{"formula": "(001) CsBH4 surface", "sg": "F-43m, No. 216", "case": "14.4 Å film", "xc": "HSE", "conduction band minimum below the vacuum level [eV]": 0.6}
{"formula": "(0001) Mo2W4Ta3 surface", "sg": "P-3m1, No. 164", "case": "16.5 Å film", "xc": "r²SCAN", "mean nearest-neighbour distance [Å]": 2.679, "slab thickness between the outermost nuclei [Å]": 15.29, "shortest interatomic distance [Å]": 2.578}
{"formula": "Rb2Bi2O5", "sg": "P1", "xc": "MACE-MPA-0 (machine-learned potential)", "remark": "doubtful: the cells may differ in a second way, such as a distortion that only some of them made, so their differences needn't come from the stated change", "formation energy from the elements [eV/atom]": -1.4}
{"formula": "MgHg2Zn2Te5", "sg": "Imm2", "case": "(100) surface, 6.7 Å film", "xc": "GGA-PBEsol", "calculated direct band gap [eV]": 0.949}
{"formula": "CrTlO2Cl2", "sg": "Pmm2, No. 25", "xc": "r2SCAN+rVV10", "maximum spin magnetic moment on a single atom [Bohr magnetons]": 2.622}
{"formula": "CoNb4Ta4", "sg": "I4/mmm, No. 139", "xc": "PET-OMat-S (machine-learned potential)", "formation energy from the elements [eV/atom]": 0.0}
{"formula": "Nb3Ta5C2N2", "sg": "P3m1, No. 156", "case": "substitutional vanadium impurity at the Nb site (site 1 of 3), 1 in 12", "xc": "r²SCAN", "substitution energy E_sub [eV]": 0.3}
{"formula": "(10-11) Al2Ag5 surface", "sg": "R-3m, No. 166", "case": "10.0 Å film", "xc": "r²SCAN", "mean nearest-neighbour distance [Å]": 2.736, "shortest interatomic distance [Å]": 2.660}
{"formula": "(11-20) Cu2YLaSi2 surface", "sg": "P-3m1, No. 164", "case": "6.2 Å film", "xc": "r2SCAN+D3(BJ)-ATM", "remark": "doubtful: the cells may differ in a second way, such as a distortion that only some of them made, so their differences needn't come from the stated change", "DOS within ~0.2 eV of E_F [states/eV per atom]": 0.740}
{"formula": "(100) CdK2SbH surface", "sg": "P21/m, No. 11", "case": "21.2 Å film", "xc": "LAK", "ionisation energy [eV]": 2.0}
{"formula": "WAlLaO6", "sg": "P312, No. 149", "xc": "PET-OMat-S (machine-learned potential)", "G_VRH [GPa]": 54.62, "VRH Young's modulus [GPa]": 144.9, "elastic tensor component C11 [GPa]": 261.5, "elastic tensor component C12 [GPa]": 114.7, "elastic tensor component C13 [GPa]": 88.86, "elastic tensor component C33 [GPa]": 177.0}
{"formula": "SnTiS4", "sg": "Imma, No. 74", "xc": "GGA-PBEsol", "formation energy from the elements [eV/atom]": -0.8}
{"formula": "Ga3InSr2S8", "sg": "P222, No. 16", "xc": "HSE", "calculated bandgap energy [eV]": 3.8}
{"formula": "(100) Pd2Sr2Ba surface", "sg": "Cmc21, No. 36", "case": "4.5 Å film", "xc": "HSE", "calculated bandgap energy [eV]": 0.0}
{"formula": "UCuSb2", "sg": "P4/nmm", "case": "Pd substituting for Cu, 1 in 8", "xc": "GGA-PBEsol", "DOS within ~0.4 eV of E_F [states/eV per atom]": 1.688, "spin polarization near the Fermi level [%]": 79.20, "net magnetic moment of the simulation cell (spin only) [Bohr magnetons]": 18.2, "maximum spin magnetic moment on a single atom [Bohr magnetons]": 2.075}
{"formula": "BaIrRhCu", "sg": "R3m", "case": "(11-20) surface, 6.5 Å film", "xc": "r²SCAN", "remark": "doubtful", "vacuum work function [eV]": 3.4}
{"formula": "SnNiHf4", "sg": "P4/mcc, No. 124", "xc": "r²SCAN", "calculated bandgap energy [eV]": 0.0}
{"formula": "ordered InTe0.5S0.5", "sg": "Ima2, No. 46", "xc": "PET-MAD-S 1.6 (machine-learned potential)", "maximum zone-centre phonon frequency ω_max of the modelled cell [1/cm]": 297.7}
{"formula": "PtMg11Sr", "sg": "C2/m, No. 12", "case": "substitutional Ba impurity at the Sr site (Ba_Sr), 1 in 4", "xc": "r²SCAN", "DOS within ~0.4 eV of E_F [states/eV per atom]": 0.469}
{"formula": "wurtzite BeO", "sg": "P63mc", "case": "Se substituting for Be, 1 in 36", "xc": "r²SCAN", "lattice parameter a [Å]": 2.720, "length of lattice vector c [Å]": 4.433, "average of the 4 shortest interatomic distances from the doping site [Å]": 2.056, "relative change in volume per atom [%]": 3.748}
{"formula": "4Hb-TaS2", "case": "substitutional Gd impurity at the Ta site (Gd_Ta) (site 2 of 2), 6.25% Gd", "xc": "HSEsol", "remark": "doubtful: the cells may be in different spin or electronic states, so their differences needn't come from the stated change", "net magnetic moment of the simulation cell (spin only) [Bohr magnetons]": 8.76}
{"formula": "Fe2LiKCs4F12", "sg": "R-3m, No. 166", "case": "substitutional Pb impurity at the Fe site (Pb_Fe), 1 in 4", "xc": "r2SCAN+rVV10", "remark": "doubtful: it includes the strain energy of another functional's geometry", "substitution energy E_sub [eV]": 2.7}
{"formula": "Rh6BaGe4", "sg": "P-6m2, No. 187", "xc": "r2SCAN+D3(BJ)-ATM", "DOS within ~0.4 eV of E_F [states/eV per atom]": 0.394}
{"formula": "PtTi6Ge2", "sg": "P-62m, No. 189", "case": "neutral Ti on the Ge site (Ti_Ge), 27-atom cell, from the pure elements", "xc": "r²SCAN", "formation enthalpy [eV]": 2.3}